First-principles data

Rb2CuCl2F4 (I4/mmm) | DFT-r2SCAN | electron mass (in the ab plane) 22 m_e | electron mass (along c) 0.31 m_e
Zn2Co3O8 (zinc cobalt oxide) (P-1, #2) | r2SCAN+U | formation energy -1.15 eV/atom
Cs2 Cu1 F10 H4 (P21/c, #14) | DFT-r2SCAN | electrons per atom (filled shells, Cs 5p) 6.0 | band centre from the valence band top (filled shells, Cs 5p) -3.99 eV | electrons per atom (filled shells, Cu 3d) 8.6 | band centre from the valence band top (filled shells, Cu 3d) -4.19 eV | electrons per atom (filled shells, H 1s) 0.3 | band centre from the valence band top (filled shells, H 1s) -5.48 eV
Tl2MnCl5 (thallium manganese chloride) (Cm, #8) | r2SCAN+U+rVV10 shifted to the HSE06 gap | theoretical onset above band gap 0.34 eV | onset of direct absorption at 10 per μm 2.27 eV | direct absorption at 589 nm 0.00 per μm | efficiency of an ideal solar cell 0.5 μm thick by direct absorption 14.2 %
As1 Te5 Zr4 (C2/m, #12) | r2SCAN+rVV10 | mean Bader charge (Zr) 1.66 e | mean Bader charge (As) -1.87 e | mean Bader charge (Te) -0.95 e
Tl2CrNpSe4 (P2/m) | r2SCAN+rVV10 | volume 26.6 Å³/atom
Cr4 Ge1 S8 (F-43m, #216) | DFT-r2SCAN | gap slope with pressure -1.5 meV/GPa | theoretical gap slope with log volume 0.09 eV | log moment slope with log volume 0.39 | hydrostatic bulk modulus 63.1 GPa
Sb1 Se2 Te3 Y6 (C2/m, #12) | r2SCAN+rVV10 | width of hyperbolic range 0.27 eV | mean interband ε2 from 800 to 2500 nm 17